Simulation summary

compound; space group; functional; result
Cu2Mn3VP6O24; P1, #1; r2SCAN+U; formation enthalpy -2.16 eV per atom
TlAlGeO4; P31c; HSE06 hybrid DFT; "calculated Eg (direct) 5.29 eV; calculated fundamental gap including spin–orbit effects 5.05 eV; calculated spin-orbit-corrected direct band-gap energy 5.10 eV"
BaTiO3 (barium metatitanate); C2/c, #15; r2SCAN meta-GGA; "hole eff. mass (2° from c) 0.90 mₑ; hole mass along the b-axis 7.8 mₑ; hole mass 2° off the bc-plane normal 13 mₑ"
ZnCuPtMn; F-43m, #216; r2SCAN meta-GGA; formation enthalpy -0.40 eV per atom
Mg2AtBr3; P-3m1; r2SCAN + spin-orbit coupling; "spin-splitting energy ΔE (VB) 0.00 meV; valence-band spin-splitting strength αv 0.00 eV Å; energy separation of the spin-split conduction bands 0.00 meV; conduction-band spin-splitting coefficient α 0.00 eV Å"
RbZnAuSe2; Cmme; r2SCAN+rVV10; "rubidium 4p occupation number per atom 6.0; band center ε_4p − E_VBM of occupied Rb states -11.57 eV; zinc 3d occupation number per atom 10; band center ε_3d − E_VBM of occupied Zn states -6.89 eV; gold 5d occupation number per atom 9.6; band center ε_5d − E_VBM of occupied Au states -3.44 eV"
Ba6Sb2AsBr3; C2/m; r2SCAN+rVV10; "arsenic 4s occupation number per atom 1.8; band center ε_4s − E_VBM of occupied As states -8.53 eV; arsenic 4p occupation number per atom 5.0; band center ε_4p − E_VBM of occupied As states -0.59 eV; bromine 4p occupation number per atom 5.8; band center ε_4p − E_VBM of occupied Br states -4.32 eV"
Fe2LaGe2; I4/mmm, #139; r2SCAN meta-GGA; "Re εr at 633 nm wavelength 3.3; imaginary dielectric function ε2(633 nm) 15"